Simulation summary

With PBE, we obtain for HfTaPtZn (space group P4mm, #99) a volume per atom of 17.4 Å^3/atom.
Calculations on Sc2Bi2Te3 (space group R-3m, #166) with PBE+D3(BJ) yield a volume per atom of 29.9 Å^3/atom.